Simulation summary

At the TPSS level, an isolated sheet of InBr (indium(I) bromide) shows an ionisation energy of 4.92 eV. At the DFT-PBEsol level, Ge5Si3 (Pmm2, orthorhombic) shows a V/N of 21.8 Å³/atom. At the r2SCAN+D3(BJ) level, Zr3TaS8 (P2/m, monoclinic) shows a ρ_calc of 4.530 g/cm³, a ⟨dNN⟩ of 2.514 Å, a unit cell dimension a of 5.855 Å, a b of 3.579 Å, a lattice parameter c of 12.44 Å and a conventional-cell β of 90.04 degrees. According to DFT-r2SCAN, Li2PtC2 (P-3m1, trigonal) (remark: doubtful: the gap is so narrow that the bands may be crossed or inverted) has a calculated minimum direct band gap of 0.224 eV. At the MACE-MPA-0+D3(BJ) (machine-learned potential) level, Zn5C2Te (P-62m, hexagonal) (biaxially strained by -2% in the (0001) plane) shows a lowest Γ-point phonon frequency excluding acoustic modes (imaginary reported as negative) of 30.73 cm-1. At the GFN1-xTB (tight binding) level, TiSnPt2S8 (C2/m, monoclinic) (remark: doubtful: it relaxed to a cell whose proportions differ from the given one's by over 8%) shows a hole effective mass mh* harmonically averaged over directions of 0.674 m₀, a VRH shear modulus G of 18.57 GPa and a polycrystalline Young's modulus (Hill) of 46.71 GPa. At the DFT-PBEsol level, LiLu4AlSe8 (F-43m, cubic) (remark: without LO-TO splitting) shows an ω_max(Γ) of 329 cm-1. According to SevenNet-0+D3(BJ) (machine-learned potential), half-Heusler titanium nickel tin (biaxially strained by +0.75% in the (001) plane) has an energy relative to the unstrained structure of 1.074 meV per atom and a mean in-plane normal stress in the tension-positive convention of 1.354 GPa. According to MACE-MPA-0 (machine-learned potential), MgCd2O3 (P-3m1, trigonal) (biaxially strained by -2% in the (0001) plane) has an energy relative to the unstrained structure of 7.076 meV per atom and a mean in-plane normal stress in the tension-positive convention of -4.707 GPa. According to DFT-PBE, Sb3AgSn (Cm) has a lowest Γ-point phonon frequency excluding acoustic modes (imaginary reported as negative) of -45.23 cm-1. At the DFT-PBE level, 2H delafossite cuprous aluminate (biaxially strained by -2.4% in the (0001) plane) shows an energy relative to the unstrained structure of 12.95 meV per atom and a mean in-plane normal stress in the tension-positive convention of -8.860 GPa. According to DFT-PBEsol, HfTi3O8 (Cmmm, orthorhombic) has a calculated minimum direct band gap of 2.071 eV.